{"compound": "ZnSeBr4", "space_group": "I-4", "method": "r2SCAN", "formation enthalpy [eV atom⁻¹]": -0.50}